Computed values

CoPtRh$_2$O$_6$ in R3, no. 146; r2SCAN+U; cell volume per atom: 10.7 A^3/atom
(PHICl)(PHI2) in P1; optB86b-vdW; formation energy: -0.16 eV atom⁻¹
LiTi$_3$C$_2$ in P6$_3$/mmc, no. 194; r²SCAN; mass per unit volume: 3.50 g/cm3; cohesive energy E$_c$: 5.78 eV atom⁻¹; density of states at the Fermi level: 0.33 per eV per atom
HfFe$_4$P$_2$ in P4$_2$/mnm, no. 136; r²SCAN; cell volume per atom: 12.7 A^3/atom
LaSbAs in C2/m; r2SCAN+rVV10; cell volume per atom: 27.6 A^3/atom
CuMnSe2 in Pna21; r2SCAN+rVV10; mass per unit volume: 5.24 g/cm3; decomposition energy ΔE$_d$ (compound minus competing phases): 59 meV atom⁻¹; cohesive energy E$_c$: 3.77 eV atom⁻¹; density of states at the Fermi level: 0.38 per eV per atom
MgZr$_3$Cu$_4$ in Im$\bar{3}$m, no. 229; GGA-PBE; cell volume per atom: 17.2 A^3/atom
LaZrO$_2$N in Pnma, no. 62; r²SCAN; magnetization M: 0.00 μB per atom
TlTcO$_3$ in Fd$\bar{3}$m, no. 227; GGA-PBEsol; formation energy: -1.26 eV atom⁻¹
zinc-blende chromium nitride; r²SCAN; formation energy: -0.67 eV atom⁻¹ [measured: CrN (Fm-3m): formation enthalpy = -29.8 kcal/mol (298 K)]
Ba$_2$OTe in I4/mcm, no. 140; r2SCAN+rVV10; formation energy: -2.31 eV atom⁻¹
TaTe$_2$Br$_6$ in C2/m, no. 12; HSE06; calculated band gap E$_g$: 1.37 eV
Cs$_2$Co$_2$O$_5$ in R$\bar{3}$c, no. 167; r²SCAN; formation energy: -1.35 eV atom⁻¹
zircon-type PaGeO$_4$; HSE06; calculated band gap E$_g$: 1.89 eV
BaRhO$_3$ (barium rhodate) in Pm$\bar{3}$m, no. 221; r²SCAN; maximum local magnetic moment: 0.77 Bohr magnetons; saturation magnetic polarisation J$_s$: 0.26 T; Fermi-level spin polarization magnitude: 77 %; E(lowest non-FM order) − E(FM): 8 meV per magnetic atom
Ra2HgWO6 in R-3; r2SCANh; magnetization M: 0.00 μB per atom